Calculated properties

PF3 on Al/Ru-terminated RuAl(110) / rev-vdW-DF2 (remark: this method missed its lab check) / surface binding energy of the adsorbate, Eb (negative if bound) -2.05 eV / reaction energy to form it from the gases HF, PH3 and H2 -3.45 eV
chlorinated monoclinic HfO2(-111), with 9.2 Cl per nm², top Hf atom (originally bonded to 4 O and 3 Cl) carrying 3 CH3COO (the surface has 3 Cl fewer), 1.31 nm² cell / r2SCAN+rVV10 (remark: includes the strain of a crowded layer) / Bader atomic charge of Hf 2.69 e / total Bader charge of the ligands -2.05 e / distance the Hf atom is displaced outwards 2.47 Å / shortest bond length between the Hf atom and the surface 2.05 Å / CN of Hf to the surface (remaining bonds, excluding ligands) 3
CN* → C* + N* on the Al-terminated (100) surface of NiAl / optB88-vdW//rev-vdW-DF2 (remark: the same calculation in rev-vdW-DF2 missed its lab check) / energy barrier for the surface reaction from the adsorbed initial state 1.62 eV
the aqueous equilibrium [Ce(H2O)8]³⁺ + CH3O3S⁻ ⇌ [Ce(CH3O3S)(H2O)8]²⁺, ligand, in any protonation state: methanesulfonate / r2SCAN-D4/SMD//B3LYP-D4 with no outer waters (remark: the same calculation in ωB97M-V/SMD missed its lab check; the method's mean absolute error on like measurements is 10.1 log units; Ce's f orbital was held fixed, which can move it by several kJ/mol) / log10 of the complex formation constant at 25 °C 2.3
a-InGaZnO (In:Ga:Zn = 5:1:3), O atom (neighbours In at 2.12 Å (which has 6 O), In at 2.24 Å (6 O), In at 2.24 Å (6 O), Zn at 2.48 Å (5 O)), defect-free, quenched sample 6, 1 eV broadening, energy scale calibrated to ZnO's measured peak / r2SCAN with half a core hole (remark: not checked against measurements; a learned potential made the glass) / absolute height of the 1st of 4 peaks in the oxygen K-edge absorption spectrum 1.27 Mb / oxygen K-edge photoabsorption cross section at peak 2 of 4 0.80 Mb / oxygen K-edge X-ray absorption cross section at peak 3 of 4 0.80 Mb / maximum cross-section of the 4th of 4 peaks in the O K-edge absorption spectrum 0.43 Mb
Si(100)-(2×1), with one F on each dimer atom, etch step (*O)(*Si)(*SiF)SiF + F2(g) → (*O)(*SiF)SiF2 + *SiF (F2 breaking the Si-Si back bond; O inserted in one of its back bonds), 1.18 nm² cell / r2SCAN+rVV10 (remark: its k-points omit Γ, so the gap may be too wide) / HOMO level of the slab before the etch step (E_vac = 0) -6.86 eV / lowest unoccupied level of the slab relative to the vacuum level before reaction -5.20 eV / vacuum-referenced energy of the slab's highest occupied state after reaction and desorption of any volatile product -6.84 eV / E_LUMO of the reacted slab (E_vac = 0, any gas product removed) -5.23 eV
protonolysis reaction SnClF(g) + HF(g) → SnF2(g) + HCl(g) / CCSD(T)//ωB97X-D3(BJ) (remark: the same calculation in ωB97M-V missed its lab check on activation energies; the saddle lies below the separated products; its basis overbinds saddles with such heavy atoms, so the barrier is probably too low) / enthalpy of the singlet transition state relative to the separated reactants at 298 K -3.5 kJ/mol
amorphous In-Zn mixed oxide with a molar In-to-Zn ratio of 1:3, O atom (bonded to 1 In and 3 Zn; 3.15 Å from the defect) at an O vacancy holding one H (charge +1; as H on metal; the missing O was bonded to 4 Zn; nearest metals Zn at 1.9 Å, Zn at 2.0 Å, Zn at 2.0 Å, Zn at 3.0 Å and Zn at 3.5 Å) / LAK on r2SCAN geometries (remark: such values missed their lab check; a learned potential made the glass) / ¹⁷O C_Q 2.03 MHz